compound & symmetry & functional & result \\
\hline
orthorhombic Ti$_2$Pd$_2$GeSi & Pmc2$_1$ & PBEsol & softest optical mode frequency at q = 0 (negative if unstable) 96.84 1/cm \\
orthorhombic TiNb$_2$ & Cmcm & mBEEF & near-Fermi-level density of states (DOS, window half-width ≈ 0.2 eV) 1.421 states/eV per atom \\